First-principles data

## Fe3Co2Ni3 (space group P4mm)
GAM results
magnetic moment: 1.72 μB/atom

## triclinic Fe2Co3Ni3 (space group No. 2)
PBEsol+DMFT results
largest lasting moment of a d shell in the paramagnet: 1.555 μB
largest instantaneous moment of a d shell: 2.273 μB
mass enhancement of the quasiparticles: 2.516

## orthorhombic Cu3AsS4 (space group No. 31), As-site Zn (ZnAs), 1 out of 4
DFT (PBEsol) results
density of states within about 0.4 eV of the Fermi level: 0.410 states/eV per atom

## CsSnSb (space group P63mc), Bi substituting for Sb, 1 in 8
PBE0 results
computed widest gap near the Fermi level: 0.926 eV
computed gap between filled and empty levels: 0.926 eV

## orthorhombic Zr2CoNiSi2 (space group No. 26)
PET-OMat-S (machine-learned potential) results
bulk modulus: 155 GPa

## rhombohedral Fe(0001) (space group No. 166), 3.9 Å thin film
r2SCAN meta-GGA results
computed band gap: 0.00 eV
expt.: bulk Fe (phase not stated): band gap = 0 eV (a metal, no gap)

## MgPdGa (space group P-62m)
HSE06 hybrid DFT results
remark: doubtful: it includes the strain energy of another functional's geometry
formation energy: -0.68 eV/atom

## cubic elpasolite Cs2KInCl6
PET-OMat-S (machine-learned potential) results
formation energy: -1.86 eV/atom

## monoclinic Sc4H11F (space group No. 8), neutral H vacancy (VH) (site 7 of 11), 32-atom supercell
DFT-LDA results
computed gap between filled and empty levels: 0.000 eV

## BaYB12 (space group Fm-3m), neutral B vacancy, 56-atom cell, from the pure elements
PET-OMAD-S (machine-learned potential) results
formation energy: 3.40 eV

## rhombohedral Sc2SbSe(10-10) (space group No. 166), 10.2 Å thin film
HSE06 hybrid DFT results
work function: 3.70 eV

## GdSi (space group Pnma), (010) surface, 7.7 Å film
PBEsol+U results
remark: doubtful: it includes the strain energy of another functional's geometry
surface energy: 1.28 J/m2

## monoclinic LiNb3O8 (space group No. 14)
r2SCAN meta-GGA results
mean distance from Nb to its 5 nearest neighbours: 1.961 Å

## CuB2SnO6 (space group P-1), F substituting for O (site 1 of 3), 1 in 18
r2SCAN meta-GGA results
net spin moment of the cell: 2 μB
largest spin moment on one atom: 0.548 μB

## tetragonal MgLa2Zn3Al4 (space group No. 115), neutral Al vacancy (VAl) (site 3 of 3), 30-atom supercell
N12 results
density of states within about 0.4 eV of the Fermi level: 0.462 states/eV per atom

## monoclinic MgCdS2 (space group No. 8)
r2SCAN meta-GGA results
formation energy: -1.22 eV/atom

## tetragonal Ag12CuIn3 (space group No. 123), neutral O in an interstitial position (O_i), 32-atom supercell
HSE03 results
density of states within about 0.4 eV of the Fermi level: 0.266 states/eV per atom

## tetragonal ScAl2Si (space group No. 123), Al-site Ga (GaAl), 1 out of 16
r2SCAN meta-GGA results
density of states within about 0.4 eV of the Fermi level: 0.372 states/eV per atom

## chalcopyrite ZnSiAs2
PET-OMAD-S (machine-learned potential) results
elastic constant C44: 57.77 GPa
Poisson's ratio (Hill average): 0.245
longitudinal speed of sound in a polycrystal: 5.235 km/s
transverse speed of sound in a polycrystal: 3.042 km/s
elastic Debye temperature: 362.0 K
expt.: Debye temperature = 347 K (chalcopyrite, calorimetric, 0 K value, low-temperature specific heat)

## orthorhombic CaPtPdGa5(010) (space group No. 44), 11.0 Å thin film
DFT (PBEsol) results
density of states within about 0.2 eV of the Fermi level: 0.444 states/eV per atom

## Ti2ZnN MAX phase, Ti-site vanadium, 1 out of 16
DFT-LDA results
density of states within about 0.4 eV of the Fermi level: 0.567 states/eV per atom

## tetragonal V3B2 (space group No. 127), vanadium-site Sn (Sn_V) (12-fold site), 1 out of 18
DFT-LDA results
density of states within about 0.4 eV of the Fermi level: 0.422 states/eV per atom

## VWTaC3 (space group P3m1), Sn substituting for V, 1 in 4
DFT (PBEsol) results
substitution energy: 5.46 eV

## trigonal SrRuAlO6(11-20) (space group No. 149), 10.0 Å thin film
PBEsol+DMFT results
largest lasting moment of a d shell in the paramagnet: 0.834 μB
largest instantaneous moment of a d shell: 1.794 μB